Computed values

At the DFT-r2SCAN level, a (110) slab of tantalum nitride (Fm$\bar{3}$m) (15.5 Å slab, a cut that shares one atomic plane's atoms between the two sides, with N outermost on one side and Ta on the other, reconstructed in a cell of 3.11 × 8.79 Å, on the side cut with N outermost, for the outermost N atom) (remark: in r2SCAN the structure is unstable, or nearly so, even before it's strained; may depend on the slab's thickness; r2SCAN probably overstates the clean faces' magnetism; the clean faces are a reconstruction, which may need heat to form; the slab may have begun to change phase, so it may depend on the thickness; the slab has begun to turn into another phase) shows a q$_{Bader}$ of -1.36 e and a shortest nitrogen-tantalum distance of 1.888 angstrom.

At the DFT-r2SCAN level, the (0001) surface of AlN (P63mc) (wurtzite structure, 19.9 Å slab, with a stepped cut in a cell of 6.21 × 6.21 Å at 60°, on one of the slab's two faces, for the N atom 0.83 Å below the outermost atom) (remark: may depend on the slab's thickness) shows a q$_{Bader}$ of -2.37 e and a shortest nitrogen-aluminum distance of 1.862 angstrom.